{"formula": "hexagonal silicon carbide", "sg": "P63/mmc, #194", "case": "-2% strain applied along the [11-20] axis", "xc": "LDA", "lowest Γ-point phonon frequency excluding acoustic modes (imaginary reported as negative) [cm^-1]": 182.1}
{"formula": "hexagonal Sn3Sb4", "sg": "P63/m, #176", "xc": "PET-MAD-S 1.6 (machine-learned potential)", "lowest Γ-point phonon frequency excluding acoustic modes (imaginary reported as negative) [cm^-1]": -29.25}
{"formula": "trigonal VSnS4", "sg": "P-3m1, #164", "xc": "PBE+D3(BJ)", "lowest Γ-point phonon frequency excluding acoustic modes (imaginary reported as negative) [cm^-1]": -134.4}
{"formula": "tetragonal Li2MnCoP2", "sg": "P-4m2, #115", "case": "-1% equibiaxial strain in (001)", "xc": "PBE", "lowest Γ-point phonon frequency excluding acoustic modes (imaginary reported as negative) [cm^-1]": 234.4}